Simulation summary

WPt2S4Te2 [C2/m, no. 12] was studied in TASK (remark: doubtful: a missing or small moment may come from starting with too little spin, or none), where its electronic DOS in a window of about ±0.2 eV centered on the Fermi energy equals 0.721 states/eV per atom.
Within mBJ, the strontium phosphide SrP3 [C2/m, no. 12] (at 3 GPa) is found to have a median optical transition energy E_med of 4.429 eV.
SrBiFeSnO6 [R3] (on the lattice of SrBiFeTiO6) was studied in HSE06 hybrid DFT, where its bulk modulus equals 174 GPa.
Within DFT (PBEsol), ordered In0.25Al0.75Sb0.5As0.5 [R3m, no. 160] (-1.5% biaxial strain parallel to (0001)) is found to have an average volume per atom of 26.6 A^3/atom.
Within DFT (PBEsol), the hafnium niobium tungsten nitride Hf4NbWN6 [Amm2, no. 38] (remark: without LO-TO splitting) is found to have a highest phonon wavenumber at q = 0 (without LO–TO splitting) of 658 cm⁻¹.
Within r2SCAN meta-GGA, the indium sulfide In3S4 [P-43m, no. 215] is found to have a mass density of 4.024 g/cc, an average nearest-neighbor distance of 2.539 Å, a lattice parameter a of 5.799 Å and a shortest In–X distance (X any atom) of 2.539 Å.
La2Pt3Ag3 [Amm2] (+3.6% biaxial strain in the (001) plane) was studied in PET-OMat-S (machine-learned potential), where its total energy per atom referenced to zero strain equals 17.41 meV atom⁻¹ and its avg. in-plane stress (+ = tension) equals 2.786 GPa.
Within HSE06+BSE, lanthanum orthoarsenate [I41/amd, no. 141] (-1% biaxial strain parallel to (001)) (remark: doubtful) is found to have a lowest direct exciton binding energy of 0.869 eV and a refractive index at 589 nm including excitonic effects of 1.903.
the iridium cobalt lead oxide IrCoPbO6 [P-31c, no. 163] was studied in mBEEF (remark: doubtful: it includes the strain energy of another functional's geometry), where its ΔE_f equals -1.02 eV atom⁻¹.
the Pt-Co-Al compound PtCo3Al4 [P4/mmm, no. 123] was studied in PET-OMat-S (machine-learned potential), where its elastic stiffness constant C44 equals 110.0 GPa, its ν_VRH equals 0.286, its speed of sound (longitudinal, polycrystalline) equals 6.061 km s⁻¹, its isotropic aggregate V_S equals 3.316 km s⁻¹ and its Debye characteristic temperature from elastic data equals 475.8 K.
the scandium iron sulfide Sc3FeS6 [R-3, no. 148] (FM state) was studied in DFT (PBEsol), where its average volume per atom equals 18.9 A^3/atom.
Within DFT (PBEsol), the lanthanum bismuth oxide LaBiO4 [C2/c, no. 15] is found to have an average volume per atom of 14.7 A^3/atom.
Within PBEsol+D3(BJ), LaH2I [R-3m, no. 166] is found to have a calculated smallest direct gap of 2.380 eV.
Pt2In3 [P-3m1] (-3% uniaxial strain along [11-20], other dimensions held) was studied in SevenNet-0 (machine-learned potential), where its total energy per atom referenced to zero strain equals 8.386 meV atom⁻¹ and its uniaxial stress σ (positive in tension) equals -4.371 GPa.
Within vdW-DF3-opt2, the hafnium zirconium platinum sulfide HfZrPtS6 [P3m1, no. 156] is found to have a harmonic mean of the directional hole effective masses of 0.837 m₀.
Within r2SCAN meta-GGA, BeHg3Se2Te2 [Cmm2, no. 35] is found to have a mass density of 7.354 g/cc, an average nearest-neighbor distance of 2.488 Å, a lattice parameter a of 8.661 Å, a lattice constant b of 8.777 Å, a unit-cell edge length c of 6.083 Å and a mean bond length between the Be site and its 4 nearest neighbours of 2.381 Å.
Within BEEF-vdW, the molybdenum manganese tin carbide Mo3MnSn2C2 [P3m1, no. 156] is found to have a calculated E_g of 0.00 eV.
Sr4MgZn3 [I41/amd] was studied in AM05, where its electronic DOS in a window of about ±0.4 eV centered on the Fermi energy equals 0.711 states/eV per atom.
Within DFT (PBEsol), MnFeAu4Pd3 [P-1] (P-1 order with 67% unlike pairs) is found to have a ΔE_f of -0.09 eV atom⁻¹.
Within r2SCAN meta-GGA, Y8Te3Se [Amm2] is found to have a bulk modulus of 63 GPa.
silver orthothiophosphate [I-42m, no. 121] (-2% biaxial strain parallel to (001)) was studied in PET-MAD-S 1.6 (machine-learned potential), where its total energy per atom referenced to zero strain equals 2.614 meV atom⁻¹ and its avg. in-plane stress (+ = tension) equals -0.983 GPa.
tetragonal CHN (at 1.5 GPa) was studied in rVV10 (remark: without LO-TO splitting), where its highest phonon wavenumber at q = 0 (without LO–TO splitting) equals 3131 cm⁻¹.
the Mg-Co-Ga compound MgCoGa [P4/nmm, no. 129] was studied in r2SCAN meta-GGA, where its electronic DOS in a window of about ±0.2 eV centered on the Fermi energy equals 0.309 states/eV per atom, its isotropic shear modulus μ (Hill approximation) equals 39.04 GPa, its modulus of elasticity (Hill average) equals 101.1 GPa, its elastic stiffness constant C11 equals 155.2 GPa, its elastic stiffness constant C12 equals 41.38 GPa and its elastic stiffness constant C13 equals 51.67 GPa.
HgPbF6 [P-3] was studied in SevenNet-0 (machine-learned potential), where its bulk modulus equals 10 GPa.